Calculated properties

Within SevenNet-l3i5 (machine-learned potential), ordered Mg₀.₅Zn₀.₅Pd₃Cu₂ (P3̄m1) (1/1 superlattice) is found to have a shear modulus (Hill average) of 23.01 GPa, a Young's modulus (Hill average) of 65.35 GPa, an elastic constant C11 of 214.0 GPa, an elastic constant C12 of 115.5 GPa, an elastic constant C13 of 83.95 GPa and an elastic constant C33 of 235.0 GPa.

Mg₂Hg₄S₄TeSe (Cm) was studied in PET-OMat-S (machine-learned potential), where its shear modulus (Hill average) equals 14.72 GPa, its Young's modulus (Hill average) equals 39.85 GPa, its highest zone-centre vibration of the computed cell equals 330.5 cm⁻¹, its Poisson's ratio (Hill average) equals 0.354, its longitudinal speed of sound in a polycrystal equals 3.322 km/s and its transverse speed of sound in a polycrystal equals 1.580 km/s.